crystal; space group; functional; volume [Å³ per atom]
RbGe2Cl5; Cmcm, orthorhombic; r2SCAN+rVV10; 27.4
MgCuAu2; P4/mmm, tetragonal; r2SCAN meta-GGA; 15.9
Sr2Rh4AgSb3; P-4m2; r2SCAN meta-GGA; 21.5
Bi2AsS; R-3m, rhombohedral; r2SCAN+rVV10; 25.8